Calculated properties

Task: estimate the DFT-PBEsol result for Mg<sub>2</sub>PdAl in P6<sub>3</sub>/mmc.
Answer: bulk modulus 81 GPa

Q: What does PET-OMat-S (machine-learned potential) give for Mg<sub>3</sub>Rh<sub>3</sub>In in R-3m?
A: The elastic constant C44 is 50.33 GPa, the Poisson's ratio (Hill average) is 0.271, the longitudinal speed of sound in a polycrystal is 5.099 km/s, the transverse speed of sound in a polycrystal is 2.857 km/s and the elastic Debye temperature is 363.8 K.

Task: estimate the DFT-r2SCAN result for AgIn<sub>2</sub>AsS<sub>2</sub> in I-4m2.
Answer: lattice constant a 4.170 Å, lattice constant c 17.87 Å, density 5.093 g/cm³ and mean distance to the nearest neighbour 2.542 Å

Task: estimate the PBEsol+D3(BJ) result for ordered Sr<sub>0.25</sub>Ca<sub>0.75</sub>O in Pm-3m (biaxially strained by +2% in the (001) plane).
Answer: lowest optical phonon at the zone centre (negative if imaginary) 138.3 cm⁻¹, mean electronic relative permittivity 3.867, long-wavelength refractive index (mean over directions) 1.966 and birefringence (extraordinary less ordinary index) 0.007

Task: estimate the DFT-r2SCAN result for Ti<sub>3</sub>WC<sub>4</sub> in R-3m.
Answer: resistivity from phonons at 300 K (in the basal plane) 38.78 μΩ cm, resistivity from phonons at 300 K (along c) 32.00 μΩ cm, electron-phonon coupling constant λ 0.943 and electrons' mean free path at 300 K 6.065 nm

Q: What does DFT-r2SCAN give for Na2HgF5 in P4/mmm?
A: The density of states within about 0.2 eV of the Fermi level is 0.530 states/eV per atom.

Q: What does HISS give for LaRhAs in I41md?
A: The density of states within about 0.2 eV of the Fermi level is 0.373 states/eV per atom.

Q: What does r2SCAN+D3(BJ)-ATM give for SrHfF<sub>6</sub> in R-3m (remark: doubtful)?
A: The hole mass (harmonic mean over directions) is 2.911 m_e.

Q: What does DFT-HSE06 give for PbCdSe2 in R3m (on the lattice of HgCdSe2)?
A: The computed band gap is 1.22 eV.

Task: estimate the DFT-HSE06 result for ordered AuGaSe<sub>0.5</sub>S<sub>1.5</sub> in Cm.
Answer: formation energy -0.46 eV/atom

Task: estimate the DFT-HSE06 result for CuO in P4<sub>2</sub>/mmc.
Answer: density of states within about 0.2 eV of the Fermi level 0.364 states/eV per atom and mean Fermi velocity 4.153 10⁵ m/s

Task: estimate the PET-OMat-S (machine-learned potential) result for Ba<sub>2</sub>ZrMnO<sub>6</sub> in Fm-3m (remark: not the ground state; without LO-TO splitting).
Answer: highest zone-center phonon 688 cm-1

Q: What does DFT (LDA) give for ScPdAuSn in F-43m (using the ScPdCuSn cell parameters)?
A: The density of states within about 0.2 eV of the Fermi level is 0.380 states/eV per atom and the mean Fermi velocity is 6.446 10⁵ m/s.

Q: What does DFT-HSE06 give for PdNiAgIn<sub>2</sub> in P3m1 (remark: without LO-TO splitting)?
A: The highest zone-center phonon is 217 cm-1.

Q: What does MACE-MPA-0 (machine-learned potential) give for YScGe2 in Amm2 (remark: without LO-TO splitting)?
A: The highest zone-center phonon is 213 cm-1.

Q: What does DFT-PBEsol give for ordered NaCuSe<sub>0.5</sub>Te<sub>0.5</sub> in P-6m2?
A: The bulk modulus is 39 GPa.

Q: What does MS-PBEl give for BaSiSe<sub>3</sub> in C2/m (remark: doubtful)?
A: The hole mass (harmonic mean over directions) is 1.241 m_e.

Q: What does PBE0@PBE give for BeSO4 in I-4 (at 3 GPa)?
A: The computed smallest direct gap is 10.47 eV.

Task: estimate the DFT-r2SCAN result for NaGaIn<sub>2</sub>Br<sub>6</sub> in R-3 (using the NaGaIn<sub>2</sub>Cl<sub>6</sub> cell parameters) (remark: without LO-TO splitting).
Answer: highest zone-center phonon 258 cm-1

Task: estimate the TM result for PdAuO<sub>2</sub> in P2/m.
Answer: volume 13.8 Å³/atom

Q: What does r2SCAN+D3(BJ)-ATM give for YInS<sub>3</sub> in Pnma?
A: The static dielectric constant is 23.1.

Q: What does DFT-r2SCAN give for TaNbAsSb in Imm2?
A: The computed band gap is 0.00 eV.

Q: What does MS1 give for ordered Na<sub>2</sub>AuP<sub>0.5</sub>Sb<sub>0.5</sub> in Amm2?
A: The hole mass (harmonic mean over directions) is 0.216 m_e.

Q: What does MACE-MPA-0 (machine-learned potential) give for ordered BeZn<sub>0.5</sub>Cd<sub>0.5</sub>Se<sub>2</sub> in Pc?
A: The formation energy is -0.71 eV/atom.

Q: What does DFT-PBEsol give for HgSiTe in Pmn21 (remark: without LO-TO splitting)?
A: The highest zone-center phonon is 228 cm-1.

Task: estimate the DSH result for Ga2MoWO8F2 in P-4m2 (+0.8% uniaxial strain along [100]).
Answer: computed smallest direct gap 6.759 eV

Q: What does PET-MAD-S 1.6+D3(BJ) (machine-learned potential) give for ordered BaS<sub>0.75</sub>Se<sub>0.25</sub> in Pm-3m?
A: The bulk modulus is 44 GPa.

Q: What does r2SCAN+D4 give for K<sub>2</sub>Cd<sub>2</sub>STe<sub>2</sub> in C2/m (remark: doubtful: it includes the strain energy of another functional's geometry)?
A: The formation energy is -0.97 eV/atom.

Task: estimate the vdW-DF-cx result for CaAuF<sub>5</sub> in P-1 (remark: doubtful).
Answer: hole mass (harmonic mean over directions) 4.163 m_e

Task: estimate the DFT (LDA) result for KInO<sub>2</sub> in P6<sub>3</sub>/mmc.
Answer: bulk modulus 108 GPa

Task: estimate the GAM result for SrCuRuGe2 in I-4m2.
Answer: density of states within about 0.2 eV of the Fermi level 0.692 states/eV per atom

Q: What does DFT-r2SCAN give for Ti<sub>2</sub>AgZnGa<sub>2</sub> in P-6m2 (at 12 GPa)?
A: The lattice constant a is 4.221 Å, the lattice constant c is 5.643 Å, the density is 7.790 g/cm³, the mean distance to the nearest neighbour is 2.549 Å and the mean distance from the Zn site to its 11 nearest neighbours is 2.707 Å.